Simulation summary

Q: What does r2SCAN+U give for beta-Fe₂Mo₃O₁₂?
A: The electric field gradient (EFG) V_zz at iron nuclei is 0.50 ×10²¹ V/m² and the electric field gradient asymmetry η at the iron nucleus is 0.29.

Task: estimate the r2SCAN+U result for sodium calcium copper fluoride (Na₂CaCuF₆) [#14].
Answer: electric field gradient (EFG) V_zz at sodium nuclei 1.03 ×10²¹ V/m², electric field gradient asymmetry η at the sodium nucleus 0.71, Na quadrupolar coupling constant C_Q (absolute value) 2.58 MHz, highest-frequency Na NQR line 1.40 MHz, electric field gradient (EFG) V_zz at calcium nuclei -2.19 ×10²¹ V/m² and electric field gradient asymmetry η at the calcium nucleus 0.85

Q: What does r2SCAN give for Sr2Co2As2N [C2/m]?
A: The electric field gradient (EFG) V_zz at nitrogen nuclei is -1.36 ×10²¹ V/m², the electric field gradient asymmetry η at the nitrogen nucleus is 0.28, the N quadrupolar coupling constant C_Q (absolute value) is 0.671 MHz and the highest-frequency N NQR line is 0.550 MHz.

Task: estimate the r2SCAN result for lanthanum palladium germanide (La₃PdGe₃) [#12].
Answer: electric field gradient (EFG) V_zz at palladium nuclei 16.6 ×10²¹ V/m², electric field gradient asymmetry η at the palladium nucleus 0.10, Pd quadrupolar coupling constant C_Q (absolute value) 265 MHz and highest-frequency Pd NQR line 79.3 MHz

Task: estimate the r2SCAN+U result for strontium lanthanum manganese oxide (Sr₂LaMn₂O₇) [#139].
Answer: electric field gradient (EFG) V_zz at strontium nuclei -3.14 ×10²¹ V/m², electric field gradient asymmetry η at the strontium nucleus 0.00, Sr quadrupolar coupling constant C_Q (absolute value) 23.2 MHz, highest-frequency Sr NQR line 3.86 MHz, electric field gradient (EFG) V_zz at lanthanum nuclei 0.07 ×10²¹ V/m² and electric field gradient asymmetry η at the lanthanum nucleus 0.00

Q: What does r2SCAN give for silver selenide (AgSe₂) [#58]?
A: The electric field gradient (EFG) V_zz at silver nuclei is -1.35 ×10²¹ V/m², the electric field gradient asymmetry η at the silver nucleus is 0.60, the electric field gradient (EFG) V_zz at selenium nuclei is 38.8 ×10²¹ V/m² and the electric field gradient asymmetry η at the selenium nucleus is 0.16.

Q: What does r2SCAN give for V₄Ga₂CN [#164]?
A: The electric field gradient (EFG) V_zz at nitrogen nuclei is -0.02 ×10²¹ V/m².

Task: estimate the r2SCAN result for Y3RhIn5 [P-62m].
Answer: electric field gradient (EFG) V_zz at yttrium nuclei 2.71 ×10²¹ V/m², electric field gradient asymmetry η at the yttrium nucleus 0.65, electric field gradient (EFG) V_zz at rhodium nuclei 0.47 ×10²¹ V/m² and electric field gradient asymmetry η at the rhodium nucleus 0.00

Task: estimate the r2SCAN+rVV10 result for TlOBr [#59].
Answer: electric field gradient (EFG) V_zz at oxygen nuclei 4.96 ×10²¹ V/m², electric field gradient asymmetry η at the oxygen nucleus 0.11, O quadrupolar coupling constant C_Q (absolute value) 3.07 MHz and highest-frequency O NQR line 0.920 MHz

Task: estimate the r2SCAN+rVV10 result for ZnInGaTe3S [P1].
Answer: electric field gradient (EFG) V_zz at sulfur nuclei -9.55 ×10²¹ V/m², electric field gradient asymmetry η at the sulfur nucleus 0.47, S quadrupolar coupling constant C_Q (absolute value) 16.0 MHz and highest-frequency S NQR line 8.31 MHz

Q: What does r2SCAN give for titanium rhodium silicide (Ti₂Rh₅Si) [#55]?
A: The electric field gradient (EFG) V_zz at titanium nuclei is -1.22 ×10²¹ V/m², the electric field gradient asymmetry η at the titanium nucleus is 0.12, the Ti quadrupolar coupling constant C_Q (absolute value) is 7.29 MHz, the highest-frequency Ti NQR line is 1.56 MHz, the electric field gradient (EFG) V_zz at silicon nuclei is 2.70 ×10²¹ V/m² and the electric field gradient asymmetry η at the silicon nucleus is 0.39.

Q: What does r2SCAN give for intermetallic Sr₄AgIn [#15]?
A: The electric field gradient (EFG) V_zz at silver nuclei is 6.08 ×10²¹ V/m², the electric field gradient asymmetry η at the silver nucleus is 0.09, the electric field gradient (EFG) V_zz at indium nuclei is 10.3 ×10²¹ V/m², the electric field gradient asymmetry η at the indium nucleus is 0.22, the In quadrupolar coupling constant C_Q (absolute value) is 192 MHz and the highest-frequency In NQR line is 31.8 MHz.

Task: estimate the r2SCAN result for intermetallic AuSn [#62].
Answer: electric field gradient (EFG) V_zz at tin nuclei -7.07 ×10²¹ V/m² and electric field gradient asymmetry η at the tin nucleus 0.78

Task: estimate the r2SCAN result for Zr4CS [C2/m].
Answer: electric field gradient (EFG) V_zz at carbon nuclei 0.27 ×10²¹ V/m², electric field gradient asymmetry η at the carbon nucleus 0.11, electric field gradient (EFG) V_zz at sulfur nuclei -0.91 ×10²¹ V/m², electric field gradient asymmetry η at the sulfur nucleus 0.65, S quadrupolar coupling constant C_Q (absolute value) 1.52 MHz and highest-frequency S NQR line 0.813 MHz

Task: estimate the r2SCAN result for NaLi2Bi3S6 [C2/m].
Answer: electric field gradient (EFG) V_zz at sodium nuclei 0.27 ×10²¹ V/m², electric field gradient asymmetry η at the sodium nucleus 0.23, Na quadrupolar coupling constant C_Q (absolute value) 0.684 MHz, highest-frequency Na NQR line 0.345 MHz, electric field gradient (EFG) V_zz at lithium nuclei -0.027 ×10²¹ V/m² and electric field gradient asymmetry η at the lithium nucleus 0.59

Q: What does r2SCAN+U give for CoFe₃Cr₂(PO₄)₆ [#146]?
A: The electric field gradient (EFG) V_zz at cobalt nuclei is -19.7 ×10²¹ V/m², the electric field gradient asymmetry η at the cobalt nucleus is 0.00, the Co quadrupolar coupling constant C_Q (absolute value) is 200 MHz and the highest-frequency Co NQR line is 42.9 MHz.